{"compound": "VCu2SeO3", "space_group": "Cm", "method": "r²SCAN+D3(BJ)", "volumetric mass density [g/cm3]": 5.045, "mean nearest-neighbour (NN) spacing [Å]": 1.859, "unit cell dimension a [Å]": 6.416, "unit-cell edge length b [Å]": 6.911, "c-axis lattice parameter [Å]": 4.530, "β (conventional cell) [deg]": 91.87}
{"compound": "B5PBi2Sb2", "space_group": "Imm2", "method": "r2SCAN", "volumetric mass density [g/cm3]": 7.038, "mean nearest-neighbour (NN) spacing [Å]": 2.223, "unit cell dimension a [Å]": 3.667, "unit-cell edge length b [Å]": 3.671, "c-axis lattice parameter [Å]": 26.17, "⟨dNN⟩ (Bi site, 4-fold coordination) [Å]": 2.329}
{"compound": "MoVS2Se2", "space_group": "C2/m", "method": "r²SCAN+rVV10", "volumetric mass density [g/cm3]": 5.374, "mean nearest-neighbour (NN) spacing [Å]": 2.407, "unit cell dimension a [Å]": 13.54, "unit-cell edge length b [Å]": 3.257, "c-axis lattice parameter [Å]": 5.653, "β (conventional cell) [deg]": 113.8}
{"compound": "W2MoC", "space_group": "Cmcm", "method": "r2SCAN", "volumetric mass density [g/cm3]": 15.20, "mean nearest-neighbour (NN) spacing [Å]": 2.219, "unit cell dimension a [Å]": 2.955, "unit-cell edge length b [Å]": 9.319, "c-axis lattice parameter [Å]": 7.547, "⟨dNN⟩ (W site, 2-fold coordination) [Å]": 2.235}
{"compound": "MoWIr4Si2", "space_group": "P4/mmm", "method": "r2SCAN", "volumetric mass density [g/cm3]": 16.51, "mean nearest-neighbour (NN) spacing [Å]": 2.563, "unit cell dimension a [Å]": 3.969, "c-axis lattice parameter [Å]": 7.055, "⟨dNN⟩ (Si site, 12-fold coordination) [Å]": 2.590}
{"compound": "NbHfSrNaO6", "space_group": "F-43m", "system": "+2% biaxial strain in the (001) plane", "method": "r2SCAN", "volumetric mass density [g/cm3]": 5.869, "mean nearest-neighbour (NN) spacing [Å]": 2.172, "min. Sr–1NN distance [Å]": 2.868, "maximum first-shell bond length around strontium [Å]": 2.908, "out-of-plane strain normal to (001) [%]": -0.795}
{"compound": "hcp Cr", "space_group": "P63/mmc", "method": "r2SCAN", "volumetric mass density [g/cm3]": 7.455, "mean nearest-neighbour (NN) spacing [Å]": 2.447, "unit cell dimension a [Å]": 2.447, "c-axis lattice parameter [Å]": 4.468, "closest interatomic contact involving chromium [Å]": 2.447, "experimental value": "Cr (Im-3m): density 7.19 g/cm³ (at STP)"}
{"compound": "ZnKCl3", "space_group": "Pm-3m", "method": "r2SCAN", "volumetric mass density [g/cm3]": 2.973, "mean nearest-neighbour (NN) spacing [Å]": 2.654, "unit cell dimension a [Å]": 4.902, "⟨dNN⟩ (Zn site, 6-fold coordination) [Å]": 2.451}
{"compound": "Au2Mg2Ca", "space_group": "I4/mmm", "method": "PBEsol", "volumetric mass density [g/cm3]": 7.329, "mean nearest-neighbour (NN) spacing [Å]": 2.829, "unit cell dimension a [Å]": 4.205, "c-axis lattice parameter [Å]": 12.37, "⟨dNN⟩ (Ca site, 16-fold coordination) [Å]": 3.504}
{"compound": "Br", "space_group": "P21/c", "method": "rev-vdW-DF2", "volumetric mass density [g/cm3]": 4.242, "mean nearest-neighbour (NN) spacing [Å]": 2.425, "c-axis lattice parameter [Å]": 8.249, "mean first-shell distance at the Br site [Å]": 2.425, "experimental value": "Br (solid, Cmce): density 4.1 g/cm³ (solidified)"}
{"compound": "Cu4SrP3", "space_group": "P4/mmm", "method": "r2SCAN", "volumetric mass density [g/cm3]": 5.883, "mean nearest-neighbour (NN) spacing [Å]": 2.462, "unit cell dimension a [Å]": 4.072, "c-axis lattice parameter [Å]": 7.402, "⟨dNN⟩ (Cu site, 4-fold coordination) [Å]": 2.403}
{"compound": "SnCo2Sc", "space_group": "P4/mmm", "system": "P4/mmm order with 33% unlike pairs", "method": "PBEsol", "volumetric mass density [g/cm3]": 7.968, "mean nearest-neighbour (NN) spacing [Å]": 2.662}